We ran RPBE//rev-vdW-DF2 on the reaction Rh(MeCp)* + O* → Rh* + cyclo[C(CH3)(O)CHCHCHCH]* on Rh(211) (remark: the saddle is only one stage's, and another may be higher; a much lower path may exist; DFT didn't follow the whole path) and found that its transition-state energy relative to the separately adsorbed reactants is 2.25 eV.